Simulation summary

1. PbRh10Sn (space group C2/m), +2% uniaxial strain along [100]: HSE06 density of states within about 0.4 eV of the Fermi level 0.792 states/eV per atom, energy relative to the unstrained cell 3.495 meV/atom, uniaxial stress, positive in tension 3.946 GPa
2. Mo5Ti (space group P2/m): r2SCAN density of states within about 0.4 eV of the Fermi level 0.497 states/eV per atom